{"formula": "monoclinic Sr2Pb(OH)8", "sg": "P21/c, #14", "xc": "r²SCAN + spin-orbit coupling", "valence spin splitting [meV]": 0.00, "valence spin splitting coefficient α [eV Å]": 0.00, "conduction spin splitting [meV]": 0.00, "conduction spin splitting coefficient α [eV Å]": 0.00}
{"formula": "trigonal BaMgO2", "sg": "P3121, #152", "xc": "r²SCAN + spin-orbit coupling", "valence spin splitting [meV]": 14, "valence spin splitting coefficient α [eV Å]": 0.07, "conduction spin splitting [meV]": 0.00}
{"formula": "C11H6ClO3P", "sg": "P-1", "xc": "r²SCAN + spin-orbit coupling", "valence spin splitting [meV]": 0.00, "valence spin splitting coefficient α [eV Å]": 0.00, "conduction spin splitting [meV]": 0.00, "conduction spin splitting coefficient α [eV Å]": 0.00}
{"formula": "orthorhombic Li2SiSeS2", "sg": "Cmc21, #36", "xc": "r²SCAN + spin-orbit coupling", "valence spin splitting [meV]": 1, "conduction spin splitting [meV]": 21}
{"formula": "K2PbCr2O8", "sg": "R-3m", "xc": "r²SCAN + spin-orbit coupling", "valence spin splitting [meV]": 0.00, "valence spin splitting coefficient α [eV Å]": 0.00, "conduction spin splitting [meV]": 0.00, "conduction spin splitting coefficient α [eV Å]": 0.00}
{"formula": "monoclinic RbInF4·2H2O", "sg": "C2/c, #15", "xc": "r²SCAN + spin-orbit coupling", "valence spin splitting [meV]": 0.00, "valence spin splitting coefficient α [eV Å]": 0.00, "conduction spin splitting [meV]": 0.00, "conduction spin splitting coefficient α [eV Å]": 0.00}
{"formula": "C6H17GeN3S3", "sg": "P-1", "xc": "r²SCAN + spin-orbit coupling", "valence spin splitting [meV]": 0.00, "valence spin splitting coefficient α [eV Å]": 0.00, "conduction spin splitting [meV]": 0.00, "conduction spin splitting coefficient α [eV Å]": 0.00}
{"formula": "monoclinic CsSrVS4", "sg": "P21/m, #11", "xc": "r²SCAN + spin-orbit coupling", "valence spin splitting [meV]": 0.00, "valence spin splitting coefficient α [eV Å]": 0.00, "conduction spin splitting [meV]": 0.00, "conduction spin splitting coefficient α [eV Å]": 0.00}
{"formula": "K4PbF6", "sg": "R-3c", "xc": "r²SCAN + spin-orbit coupling", "valence spin splitting [meV]": 0.00, "valence spin splitting coefficient α [eV Å]": 0.00, "conduction spin splitting [meV]": 0.00, "conduction spin splitting coefficient α [eV Å]": 0.00}
{"formula": "trigonal RbAgCeCl6", "sg": "P-31c, #163", "xc": "r²SCAN + spin-orbit coupling", "valence spin splitting [meV]": 0.00, "valence spin splitting coefficient α [eV Å]": 0.00, "conduction spin splitting [meV]": 0.00, "conduction spin splitting coefficient α [eV Å]": 0.00}
{"formula": "trigonal CaBr2·6H2O", "sg": "P321, #150", "xc": "r²SCAN + spin-orbit coupling", "valence spin splitting [meV]": 2, "conduction spin splitting [meV]": 0.00}
{"formula": "tetragonal AgMgInF6", "sg": "P42nm, #102", "xc": "r²SCAN + spin-orbit coupling", "valence spin splitting [meV]": 0.00, "valence spin splitting coefficient α [eV Å]": 0.06, "conduction spin splitting [meV]": 0.00}
{"formula": "C12H14Cl2N2", "sg": "Pnnm", "xc": "r²SCAN + spin-orbit coupling", "valence spin splitting [meV]": 0.00, "valence spin splitting coefficient α [eV Å]": 0.00, "conduction spin splitting [meV]": 0.00, "conduction spin splitting coefficient α [eV Å]": 0.00}
{"formula": "monoclinic CaZr(PO4)2", "sg": "C2/m, #12", "xc": "r²SCAN + spin-orbit coupling", "valence spin splitting [meV]": 0.00, "valence spin splitting coefficient α [eV Å]": 0.00, "conduction spin splitting [meV]": 0.00, "conduction spin splitting coefficient α [eV Å]": 0.00}
{"formula": "tetragonal FrPb2Cl5", "sg": "I4/mcm, #140", "xc": "r²SCAN + spin-orbit coupling", "valence spin splitting [meV]": 0.00, "valence spin splitting coefficient α [eV Å]": 0.00, "conduction spin splitting [meV]": 0.00, "conduction spin splitting coefficient α [eV Å]": 0.00}
{"formula": "MgV2Ir3Sb3", "sg": "Cc", "xc": "r²SCAN + spin-orbit coupling", "valence spin splitting [meV]": 57, "conduction spin splitting [meV]": 0.00, "conduction spin splitting coefficient α [eV Å]": 0.05}